Computed values

r2SCAN+rVV10 gives orthorhombic GeAsSe (#38) a D_calc of 4.82 g/cm^3, a formation energy with respect to competing phases of 79 meV atom⁻¹ and a cohesive energy of the solid of 3.40 eV atom⁻¹. As measured, GeAsSe (orthorhombic) has a density of 5.03 g/cm³ (calculated from X-ray cell).

GGA-PBEsol gives LaPt2Cd2 (I4/mmm) a magnetization M of 0.00 μB per atom.